First-principles data

With r2SCAN meta-GGA, we obtain for Sc on the B site (Sc(B)) in monoclinic Al₇BN₈ (space group Cm, no. 8) (ordered phase of the alloy) (remark: this charge state isn't settled) a shortest Sc–N bond length, q = -2 of 2.05 Å and a magnitude of the Sc displacement from its lattice site for defect charge -2 of 0.17 Å.
Calculations on Sc on the Al site (Sc(Al)) in monoclinic Al₃N₄Y (space group Cm, no. 8) (atomically ordered alloy, substitution at the 2a Wyckoff site, 4 neighbouring N atoms, average site–N distance 1.95 Å) with r2SCAN meta-GGA yield a shortest Sc–N bond length, q = 0 of 2.04 Å and a magnitude of the Sc displacement from its lattice site for defect charge 0 of 0.14 Å.